Computed values

low-density a-InGaZnO4 (ρ = 5.24 g/cm³), O atom (bonded to 3 In and 1 Ga; to 2 In and 1 Ga without the defect; 2.66 Å from the defect) at an O vacancy holding two H (charge +2; as one H on metal and a hydroxyl; the missing O was bonded to 2 In and 1 Ga; nearest metals Ga at 1.8 Å, In at 2.3 Å, In at 2.4 Å, Ga at 3.2 Å and In at 3.4 Å)
functional: r2SCAN
remark: not checked against measurements; a learned potential made the glass; without the cell's charged background, about 0.2 eV higher per unit of positive charge; with the core hole its sign may differ
initial-state O 1s binding-energy shift (relative to its element's mean in the defect-free film): 0.61 eV
initial-state O 1s binding-energy shift (relative to the same atom without the defect): 0.83 eV

amorphous InZnO_x (In/Zn = 1/3), O atom (bonded to 4 Zn; 2.41 Å from the defect) at interstitial H (charge -1; as H on metal; nearest metals Zn at 1.7 Å, In at 1.9 Å, Zn at 2.6 Å, Zn at 2.8 Å and Zn at 3.2 Å)
functional: r2SCAN
remark: not checked against measurements; a learned potential made the glass; usually not the lowest form at this charge; without the cell's charged background, about 0.2 eV higher per unit of positive charge; with the core hole its sign may differ
initial-state O 1s binding-energy shift (relative to its element's mean in the defect-free film): -0.07 eV
initial-state O 1s binding-energy shift (relative to the same atom without the defect): -0.30 eV

amorphous In-Ga-Zn oxide (In:Ga:Zn = 2:2:1), O atom (bonded to 2 In and 1 Ga; to 1 In and 2 Ga without the defect; 3.32 Å from the defect) at interstitial H (charge -1; as a hydroxyl; nearest metals Zn at 2.5 Å, In at 2.6 Å, In at 2.6 Å, Zn at 2.9 Å and Ga at 3.0 Å)
functional: r2SCAN
remark: not checked against measurements; a learned potential made the glass; metals trap two of the electrons, and in HSE06 such forms are almost never as stable as charge +1; includes a lasting rearrangement of the glass; without the cell's charged background, about 0.2 eV higher per unit of positive charge; with the core hole its sign may differ
initial-state O 1s binding-energy shift (relative to its element's mean in the defect-free film): -0.65 eV
initial-state O 1s binding-energy shift (relative to the same atom without the defect): -0.99 eV

a-HfO2/a-InGa3Zn2O8 stack, model's only O atom bonded to two Hf, one Ga and one Zn in the amorphous HfO2 in a stack
functional: PBEsol on HSE06 geometries
remark: atoms' shifts narrowly missed their lab check; one small model of the interface; includes this model's interface dipole
initial-state O 1s binding-energy shift (relative to the mean line inside the amorphous InGa3Zn2O8): -0.10 eV